Simulation summary

Calculations on Pd incorporated on the N sublattice in trigonal Nb2N (space group P-31m) (lowest-energy inequivalent site) with optB86b-vdW on r2SCAN geometries (remark: not checked against measurements) yield a dissolution energy of Pd with bulk Pd and N2 as reference states of 7.29 eV. Calculations on Ga on La's site in rhombohedral LaAlO3 (space group R-3c) (with the pure elements as reservoirs) with rev-vdW-DF2 with HSE06 band edges (remark: not checked against measurements) yield a formation energy ΔE_f with the Fermi level at the center of the bandgap of 6.78 eV and an equilibrium charge state for a mid-gap Fermi level of 0.00 e. Calculations on the aqueous cleavage of the Si-H bond of Si(CH3)3-H (a cluster model of hydrogen-rich SiC or SiCO) by F⁻ (microsolvated by 3 extra waters, 1 mol/L etchant, associative route) with PBE0-D3(BJ)/SMD//B3LYP-D4 (remark: this method missed its lab check) yield an activation free energy at 25 °C (largest rise from the reactants or any earlier minimum) of 109.3 kJ mol⁻¹ and a log10 of the reaction rate per bond in 1/s from the Eyring equation at 25 °C with 1 M etchant of -6.4. With DFT-r2SCAN, we obtain for B on Ga's site next to Ca on Ga's site in wurtzite GaN (space group P63mc) (charge -1) a q_Bader(N) for one atom 1.1 Å from the defect center of -1.90 e, a q_Bader(N) for one atom 2.2 Å from the defect center of -1.59 e, a mean Bader charge on 2 Ga atoms at 2.6 Å from the defect centre of 1.59 e, a mean Bader charge on 2 N atoms at 2.7 Å from the defect centre of -1.79 e, a mean Bader charge on 2 Ga atoms at 3.0 Å from the defect centre of 1.59 e and a mean Bader charge on 2 N atoms at 3.0 Å from the defect centre of -1.67 e. Calculations on Al3Sc (space group Pm-3m) (L12 structure, under a constant hydrostatic tension of 2 GPa, in tension along [100], other stresses relaxed, stress and strain counted from the hydrostatic state) with DFT-r2SCAN (remark: past the first instability in r2SCAN) yield a transverse strain ε_⊥ orthogonal to [010] and the load under an applied tensile strain of 27.5% of -2.9 %, a transverse strain ε_⊥ orthogonal to [010] and the load under an applied tensile strain of 30% of -3.0 %, a transverse strain ε_⊥ orthogonal to [010] and the load under an applied tensile strain of 32.5% of -3.2 % and a transverse strain ε_⊥ orthogonal to [010] and the load under an applied tensile strain of 35% of -3.5 %. With HSE06 on r2SCAN geometries, we obtain for an O atom (bonded to 1 In, 1 Ga and 2 Zn; 3.15 Å from the defect) at an O vacancy holding one H (charge -1; as H on metal; the missing O was bonded to 2 Ga and 2 Zn; nearest metals Ga at 1.6 Å, Zn at 1.7 Å, Zn at 2.0 Å, Ga at 2.5 Å and Zn at 3.4 Å) in amorphous InGaZnO4 generated with a cooling rate of 3 K/ps (remark: such values missed their lab check; a learned potential made the glass; it may ionize in a larger cell; metals trap two of the electrons, and in HSE06 such forms are almost never as stable as charge +1) a ¹⁷O quadrupole coupling constant (C_Q) of -2.97 MHz. Calculations on the reaction SiHCl3* → SiCl3* + H* on Si-terminated PtSi(011) (axes b < a < c) precovered with 3.8 CH2CHCH2 per nm² (1.58 nm² cell) with RPBE//rev-vdW-DF2 (remark: the barrier may be too high, as the path starts above the reactants' lowest state) yield an apparent activation barrier, referenced to the gas-phase reactant of 1.63 eV. With DD-RSH-CAM, we obtain for a Pt interstitial defect in antimonselite (Sb2Se3) (remark: this charge state isn't settled) a d_NN(Pt–Se) at q = +4 of 2.55 angstrom, a d_NN(Pt–Se) at q = 0 of 2.40 angstrom, a d_NN(Pt–Se) at q = -2 of 2.54 angstrom and a d_NN(Pt–Se) at q = -4 of 2.54 angstrom. With DD-PBE0 on HSE06 geometries, we obtain for Si incorporated on the Hf sublattice neighboring a H interstitial defect in ordered Hf0.5Zr0.5O2 (space group Pc) (polar orthorhombic phase, Hf and Zr in alternate (001) planes, charge 0, spin 1/2, about C1 symmetry, nucleus: Zr with 7 O at 2.09 to 2.31 Å, 3.3 Å from the atom with the most spin) (remark: this charge is never the stable one; the isotropic part is numerically unsure by about 3 MHz; the isotropic part lacks core polarization) an isotropic component of the ⁹¹Zr hyperfine tensor of -5.22 MHz. Calculations on a Cl atom (bonded to Ga; one of 2 alike) of intact adsorbed GaCl3 on Ir(111), with a quarter layer of O in fcc hollows (2×2) (coverage 0.98 per nm²) with RPBE ΔSCF on r2SCAN+rVV10 geometries (remark: its lab check passed, but had no case like this; at best metastable, as a reacted form is lower) yield a Cl 2p3/2 BE (vs. E_F, one-point calibration to experiment) of 198.52 eV. Calculations on a single Au atom adsorbed at the B step edge (triangular microfacet) of Zr(0001) with transition-state theory on PBEsol (remark: the same calculation in r2SCAN+rVV10 missed its lab check on barriers) yield a per-path rate constant for adatom hopping on the terrace at 25 °C of 2.2e+10 s⁻¹ and a per-path rate constant for adatom hopping on the terrace at 100 °C of 5.1e+10 s⁻¹. With PBE0-D3(BJ)/SMD//B3LYP-D4 with no outer waters, we obtain for the displacement of 3 H2O from [Ge(H2O)4]²⁺(aq) by C2O4²⁻(aq) to form [Ge(C2O4)(H2O)](aq) (ligand, in any protonation state: oxalate) (remark: the same calculation in ωB97M-V/SMD missed its lab check; the method's mean absolute error on like measurements is 10.0 log units) a decadic logarithm of the complexation constant at 25 °C of 28.0. Calculations on an extra O atom in amorphous Ta39Al14N47 (in one cell, at the highest saddle of the easiest endless path, with nearby atoms Ta 2.01, Ta 2.03, Ta 2.11, Ta 2.45 Å away) with DFT-r2SCAN (remark: a learned potential made the glass) yield a magnitude of the imaginary mode of O in a rigid host, lowest of three modes of 187 cm⁻¹, an O vibrational frequency (host atoms fixed, middle of three modes) of 420 cm⁻¹ and an ω_max of the three O vibrational modes in the frozen-host approximation of 729 cm⁻¹. Calculations on Ti(NMe2)4 adsorbed on bare rutile SnO2(110) (coverage 0.78 per nm², reacted: split into TiC6H18N3 (on O and Sn) and C2H6N (on O), 1 Ti-N and 1 C-H bonds opened and 1 N-H bond formed) with r2SCAN+rVV10 (remark: not checked against measurements; electrons probably enter the slab's conduction band, so it's sensitive to the cell and method; depends on the slab's thickness; other products may be lower) yield a reaction energy for chemisorption from the gas, with reaction at the surface (negative = exothermic) of -3.58 eV. Calculations on the ligand transfer F* + Al(CH3)2(OCH3) → OCH3* + AlF(CH3)2, which hands OCH3 to a top Zn atom (originally bonded to 4 F and 1 O) on fluorinated wurtzite ZnO(10-10) with 11.9 F/nm² (surface unit cell of 1.34 nm²) with RPBE//r2SCAN+rVV10 (remark: r2SCAN+rVV10 missed its lab check on barriers; a higher saddle may lie on the way; a lower path may exist; other bonds change too; the surface is metastable, as it has a lower form) yield an energy barrier of the back reaction from the adsorbed products of 2.59 eV and an overall energy barrier, desorption included (largest energy rise from any state to any later state) of 2.36 eV. With PBEsol with a finer k-mesh on r2SCAN+rVV10 geometries, we obtain for a shorted capacitor of polar (Pca21) Hf0.5Zr0.5O2 (111) between Ir(111) electrodes (6 cation planes thick, ordered alloy, fcc Ir strained to fit the film, abrupt single-domain model, polarization counted from cubic fluorite, with 1/2 O added for each outermost cation at its top interface, at the bottom electrode) (remark: the same calculation in r2SCAN+rVV10 missed its lab check; includes any change in the interface's bonding) a ΔΦ_B for electrons (P away from electrode − P toward electrode) of -0.10 eV. With ωB97M-V/C-PCM//B3LYP-D4, we obtain for aqueous HF2⁻ attack on the Sn-O bond joining Sn(CH3)2(OH) and OSn(OH)2CH3 in a tin-oxo resist cluster model (3 additional explicit water molecules, 1 M etchant, pathway in which the metal first binds the incoming group) (remark: this method missed its lab check; the change with temperature is unreliable; the metal has fewer neighbors than in many solids, so may react far more easily than its film; the metal may hold too few waters; ωB97M-V's barriers on metals are below measured ones; forms with a further bridge, which can be much lower, were left out) a log10 of the reaction rate per bond in 1/s from the Eyring equation at 80 °C with 1 M etchant of 6.1. Calculations on decohesion between adjacent (11-20) planes in hexagonal SiC (space group P6_3mc) (4H phase, cut across a 1.54 Å interplanar gap, Si and C in the top layer of each surface) with DFT-r2SCAN (remark: on a k-mesh that may miss the band edges) yield a calculated band gap at a rigid opening of 0.15 Å of 2.56 eV, a calculated band gap at a rigid opening of 0.3 Å of 2.44 eV, a calculated band gap at a rigid opening of 0.45 Å of 2.25 eV, a calculated band gap at a rigid opening of 0.56 Å of 2.11 eV, a calculated band gap at a rigid opening of 0.6 Å of 2.04 eV and a calculated band gap at a rigid opening of 0.8 Å of 1.71 eV. Calculations on an O atom (bonded to 2 In, 1 Ga and 1 Zn; 3.15 Å from the defect) at an O vacancy (charge 0; the missing O was bonded to 2 In and 2 Zn; nearest metals In at 1.3 Å, Zn at 2.1 Å, In at 2.4 Å, Zn at 3.1 Å and Zn at 3.1 Å) in amorphous In-Ga-Zn oxide (In:Ga:Zn = 2:1:3) with DFT-r2SCAN (remark: not checked against measurements; a learned potential made the glass; with the core hole its sign may differ) yield an O 1s binding energy shift without final-state effects, relative to the O average in the defect-free film of 0.11 eV and an initial-state chemical shift of the O 1s XPS binding energy from the same atom's defect-free value of 0.03 eV. With harmonic transition-state theory on RPBE//rev-vdW-DF2, we obtain for *HCN → *CH + *N on the Si/Ti-terminated Ti5Si3(0001) facet (remark: the program warned about an electronic state) a log10 of the forward rate constant in s⁻¹ at 200 °C of -3.2, a log10 of the forward rate constant in s⁻¹ at 300 °C of -0.3, a log10 of the forward rate constant in s⁻¹ at 400 °C of 1.8 and a log10 of the reactive sticking coefficient at 300 °C of 0.0. Calculations on an In atom (bonded to 5 O; 3.56 Å from the defect) at an O vacancy (charge +2; the missing O was bonded to 3 In and 1 Ga; nearest metals In at 2.1 Å, Ga at 2.2 Å, In at 2.3 Å, In at 2.6 Å and Ga at 3.4 Å) in amorphous InGaO_x (In/Ga = 1/1) with DFT-r2SCAN (remark: not checked against measurements; a learned potential made the glass; without the cell's charged background, about 0.2 eV higher per unit of positive charge; with the core hole its sign may differ) yield an In 1s binding energy shift without final-state effects, relative to the In average in the defect-free film of 0.30 eV and an initial-state chemical shift of the In 1s XPS binding energy from the same atom's defect-free value of 0.32 eV. With DFT (LDA), we obtain for polar orthorhombic (Pca21) Hf0.5Zr0.5O2 with Ce on 12.5% of the cation sites ((001) film at +2% biaxial strain, one quasi-random Hf14Zr14Ce4O64 cell, uniform polarization reversal through the tetragonal structure) (remark: not checked against measurements) an energy of the polarization-reversed state with respect to the starting state, for a fixed dopant arrangement of 2.7 meV per formula unit and a spontaneous polarization P_s (half the switched charge along c) of 45.0 μC/cm2. Calculations on the reaction AlHMe2 → AlMe2* + H* (dissociative adsorption) on bare Pt(111) (1.07 nm² cell) with r2SCAN+rVV10 (remark: not checked against measurements; its electronic state is in doubt; other bonds change too) yield an energy of the product relative to the separated reactants of -3.91 eV. Calculations on the reaction In(CH3)3(g) → In(CH3)2* + CH3* (dissociative adsorption; In(CH3)2 goes to the Ge rest atom and CH3 to the Ge adatom) at an adatom and the nearest rest atom (bare Ge and bare Ge) on clean Ge(111)-2×2 adatom surface (surface cell area 1.66 nm²) with HSE06-D3(BJ)//r2SCAN+rVV10 (remark: r2SCAN+rVV10 missed its lab check on barriers) yield an activation energy with respect to the adsorbed reactant of 0.16 eV, a TS energy vs. separated reactants of -0.90 eV and a reverse barrier height E_b,rev of 1.11 eV. Calculations on Ni randomly substituted for Al in cubic Al (space group Fm-3m) (12.0 defects per 100 lattice sites) with DFT-PBEsol yield a DOS at E_F of 0.40 states/(eV atom). Calculations on a surface Hf atom (bonded to 4 O and 2 F, and to F of the adsorbate; 1.0 Å below the adsorbate-free surface's top heavy atom) beside intact adsorbed BF3 on fluorinated m-HfO2(001) with 7.6 bridging F/nm² (surface coverage 0.95 nm⁻²) with PBEsol ΔSCF on r2SCAN+rVV10 geometries (remark: its lab check passed, but had no case like this; one of several forms of this termination; the surface is metastable, as it has a lower form; less sure for a transition metal in a compound) yield a ΔBE(Hf 4f7/2) vs. the substrate peak of 0.29 eV. Calculations on the aqueous cleavage of the Si-N bond of Si(NH2)3-NH2 (a cluster model of silicon nitride) by HF (4 further explicit waters, etchant at 1 mol/L, associative path) with DLPNO-CCSD(T)/CBS//B3LYP-D4 plus ωB97M-V/SMD solvation (remark: this method missed its lab check; the change with temperature is unreliable; ωB97M-V's Si-N barriers are far below those from measured etch rates) yield a log10 of the reaction rate per bond in 1/s from the Eyring equation at 80 °C with 1 M etchant of 8.6. With DFT-PBEsol, we obtain for the band of the Si-O stretch of O bonded to Hf and Si (the lower in wavenumber of 2 such; one mode per cell) at the reacting site after the step (O)2Hf(NEtMe)2* + H2O → (O)2Hf(NEtMe)(OH)* + HNEtMe (earlier: Hf(NEtMe)4 binds at O-H and loses NEtMe as HNEtMe, then the grafted group loses NEtMe as HNEtMe to another O-H) on amorphous SiO2 slab bearing 4.1 OH per square nanometer of surface (1.5 nm² supercell) (remark: not checked against measurements; one small patch, and a learned potential made the glass; the product may have lower forms) an I_IR per cell (E ⊥ surface) of 9.2 km/mol. With LAK on r2SCAN geometries, we obtain for an O atom (bonded to 3 Ga; 2.65 Å from the defect) at an O vacancy with one H 2.3 Å away (charge -1; as H on metal; the missing O was bonded to 3 Ga; the metals nearest to the vacant site are Ga at 1.0 Å, Ga at 1.7 Å, Ga at 3.0 Å, Ga at 3.5 Å and Ga at 3.6 Å) in Ga2O3 with an amorphous structure (remark: such values missed their lab check; a learned potential made the glass; metals trap two of the electrons; includes a lasting rearrangement of the glass) a ¹⁷O quadrupole coupling constant (C_Q) of 5.81 MHz. With r2SCAN+rVV10, we obtain for the etch step *Al + *OH + HCl(g) → *Al-Cl + H2O(g) (HCl turning OH into H2O; once the site has reacted with 1 HCl) on amorphous Al2O3 (bare surface) (at a site with one Al that starts bonded to O at 1.78, O at 1.79, O at 1.86, O at 1.89 and O at 1.90 Å, 1.11 nm² cell) (remark: one patch of a glass that a learned potential made) a highest occupied energy level of the slab relative to vacuum after the reaction step and removal of any gaseous product of -7.75 eV, a slab LUMO energy vs. vacuum after reaction, with any gas-phase product removed of -3.31 eV and a change in perpendicular dipole moment per cell from the starting surface to the end of the step (positive towards the vacuum, any evolved gas removed) of -0.14 e Å. With DFT-r2SCAN, we obtain for an O atom (bonded to 2 Ga and 1 Zn; 3.45 Å from the defect) at interstitial H (charge -1; as a hydroxyl; nearest metals Ga at 2.3 Å, Zn at 2.4 Å, In at 3.0 Å, Ga at 3.1 Å and In at 3.1 Å) in amorphous InGaZnO_x (In/Ga/Zn molar ratio 1/1/2) (remark: such values missed their lab check; a learned potential made the glass; it may ionize in a larger cell; metals trap two of the electrons, and in HSE06 such forms are almost never as stable as charge +1) a ¹⁷O quadrupole coupling constant (C_Q) of 5.43 MHz and an electric field gradient asymmetry parameter of 0.56. Calculations on Y incorporated on the Ga sublattice in GaP (charge 0, atom: Ga with 4 P at 2.36 Å, 5.4 Å from the defect) with PBEsol ΔSCF on r2SCAN geometries (remark: such values missed their lab check, which had only other elements; one k-point can split like atoms by about 0.3 eV) yield a Ga 2p core-level shift relative to the perfect crystal of 0.02 eV.